Compound & Symmetry & Method & Electronic density of states near the Fermi level (within about 0.2 eV) [states/eV per atom] & Average band velocity magnitude at E$_F$ [10⁵ m/s] & G$_{VRH}$ [GPa] & Polycrystalline Young's modulus (Hill) [GPa] & ħω_p (directional average) [eV] & Directionally averaged resistivity–mean free path product [10⁻¹⁶ Ω m²] \\
\hline
Pt2CuLi & Pmmm & DFT-PBEsol & 0.755 & 3.996 & 56.73 & 152.1 & 6.362 & 7.889 \\